Calculated properties

trigonal ordered Hf0.25Zr0.75Zn2 (space group P3m1); DFT (PBEsol); lattice constant a 5.190 Å; lattice constant c 8.244 Å; ρ_calc 8.421 g/cm3; ⟨dNN⟩ 2.679 Å
monoclinic ZrSeTe (space group C2/m); rev-vdW-DF2; volume 27.7 Å³ per atom
orthorhombic GaPd2Ti2Sb (space group Ama2); DFT (PBEsol); hole effective mass mh* harmonically averaged over directions 1.021 m₀
monoclinic Sn3CdPb2S6 (space group C2/m); PET-OMAD-S (machine-learned potential); bulk modulus 49 GPa
Pb4CdS3Se2 (space group R3m), -0.75% biaxial strain in the (11-20) plane; SCAN+rVV10; calculated Eg 0.71 eV
orthorhombic NiPtCo4Fe4 (space group Amm2); SevenNet-l3i5 (machine-learned potential); volume 11.5 Å³ per atom
tetragonal NiPd4 (space group I4/mmm); DFT-LDA; magnetic moment 0.34 μ_B/atom
triclinic C6H5BrN2 (space group P-1), at 2 GPa; DFT-LDA (remark: doubtful); hole effective mass mh* harmonically averaged over directions 3.129 m₀